Compound & Case & Method & Remark & Result \\
\hline
amorphous Si3N4 with 4.3 NH2 and 4.3 NH per 100 Å² of surface & reaction [C2H2N3]* + HfCp(NMe2)3 → NMe2* + [C2H2N3]Hf(C5H5)(NMe2)2 (HfCp(NMe2)3 = (cyclopentadienyl)tris(dimethylamido)hafnium) at a full inhibitor layer of 1,2,4-triazole (bound by triazole + NH2* → C2H2N3* + NH3; 3.4 per nm²), less one molecule per cell,, 1.16 nm² slab cell, gas phase at 10 Pa & transition-state theory on r2SCAN+rVV10 & not checked against measurements; a lower path may exist; its edge-sharing tetrahedra may be unusually reactive; one patch of a glass that a learned potential made; the slab has a lower form; with estimated vibrations & log₁₀ of the net reaction rate per surface site (s⁻¹) at 150 °C, side reactions ignored -20.3; log₁₀ of the net reaction rate per surface site (s⁻¹) at 250 °C, side reactions ignored -17.5; log₁₀ of the net reaction rate per surface site (s⁻¹) at 350 °C, side reactions ignored -15.6 \\
amorphous HfO2 with 6.7 OH per nm² & reaction SiMe2(nBu)(NMe2) → SiMe2(nBu)* + NMe2* (SiMe2(nBu)(NMe2) = butyl(dimethylamino)dimethylsilane), 1.19 nm² cell, gas at 10 Pa & transition-state theory on optB88-vdW//r2SCAN+rVV10 & r2SCAN+rVV10 missed its lab check on sticking probabilities; a lower path may exist; crowded by its periodic images; one patch of a glass that a learned potential made; the product can fall back, so it assumes a further step that takes 1 s; with estimated vibrations & log₁₀ of the net reaction rate per surface site (s⁻¹) at 150 °C, side reactions ignored -20.5; log₁₀ of the net reaction rate per surface site (s⁻¹) at 250 °C, side reactions ignored -19.5; log₁₀ of the net reaction rate per surface site (s⁻¹) at 350 °C, side reactions ignored -19.2; log₁₀ of the net reaction rate per surface site (s⁻¹) at 450 °C, side reactions ignored -19.0 \\
bare W(110) & reaction C4H12NSi* + H2O → C4H13NOSi + H* at a full inhibitor layer of bis(dimethylamino)dimethylsilane (bound by SiMe2(NMe2)2 → SiC4H12N* + C2H6N*; 1.3 per nm²), 1.48 nm² cell, gas at 10 Pa & transition-state theory on optB88-vdW//r2SCAN+rVV10 & r2SCAN+rVV10 missed its lab check on layers' densities and losses; the loss may only thin the layer & log₁₀ of the net reaction rate per surface site (s⁻¹) at 150 °C, side reactions ignored -2.4; log₁₀ of the net reaction rate per surface site (s⁻¹) at 250 °C, side reactions ignored 1.1; log₁₀ of the net reaction rate per surface site (s⁻¹) at 350 °C, side reactions ignored 1.1; log₁₀ of the net reaction rate per surface site (s⁻¹) at 450 °C, side reactions ignored 1.1 \\
clean Ru(0001) surface & reaction Ru(dmbd)(CO)3 → Ru(dmbd)(CO)2* + CO* (Ru(dmbd)(CO)3 = tricarbonyl(2,3-dimethylbutadiene)ruthenium) at a full inhibitor layer of butanethiol (bound by BuSH → C4H9S* + ½ H2; 5.7 per nm²), 1.57 nm² slab cell, gas phase at 10 Pa & transition-state theory on rev-vdW-DF2//r2SCAN+rVV10 & not checked against measurements; from a constrained structure, not a true saddle; other bonds change too; the final products' energy is unknown; the inhibitors move aside, over an unknown barrier; the top may be a constrained point on the way into the layer; with estimated vibrations & log₁₀ of the net reaction rate per surface site (s⁻¹) at 150 °C, side reactions ignored -48.6; log₁₀ of the net reaction rate per surface site (s⁻¹) at 250 °C, side reactions ignored -39.9; log₁₀ of the net reaction rate per surface site (s⁻¹) at 350 °C, side reactions ignored -33.9 \\
non-crystalline SiO2 with 4.1 surface OH groups per square nanometer & reaction OH* + Hacac → acac* + H2O (Hacac = acetylacetone (enol)), 1.45 nm² slab cell, gas phase at 10 Pa & transition-state theory on optB88-vdW//r2SCAN+rVV10 & r2SCAN+rVV10 missed its lab check on sticking probabilities; a higher saddle may lie on the way; one patch of a glass that a learned potential made; the slab has a lower form & log₁₀ of the net reaction rate per surface site (s⁻¹) at 150 °C, side reactions ignored -5.9; log₁₀ of the net reaction rate per surface site (s⁻¹) at 250 °C, side reactions ignored -4.4; log₁₀ of the net reaction rate per surface site (s⁻¹) at 350 °C, side reactions ignored -4.0; log₁₀ of the net reaction rate per surface site (s⁻¹) at 450 °C, side reactions ignored -3.7 \\
non-crystalline Al2O3 with 7.2 surface OH groups per square nanometer & reaction O-H* + Ru(tmm)(CO)3 → O-Ru(CO)3(tmm·H)* (Ru(tmm)(CO)3 = tricarbonyl(trimethylenemethane)ruthenium) at a full inhibitor layer of butylphosphonic acid (bound by BuPO3H2 + OH* → PC4H10O3* + H2O; 5.4 per nm²), 1.11 nm² slab cell, gas phase at 10 Pa & transition-state theory on ωB97M-V//r2SCAN+rVV10 & not checked against measurements; a structure isn't fully relaxed; from a constrained structure, not a true saddle; one patch of a glass that a learned potential made; the final products' energy is unknown; the reference layer relaxed to a lower form; the slab has a lower form; with estimated vibrations & log₁₀ of the net reaction rate per surface site (s⁻¹) at 150 °C, side reactions ignored -157.5; log₁₀ of the net reaction rate per surface site (s⁻¹) at 250 °C, side reactions ignored -127.7; log₁₀ of the net reaction rate per surface site (s⁻¹) at 350 °C, side reactions ignored -107.5 \\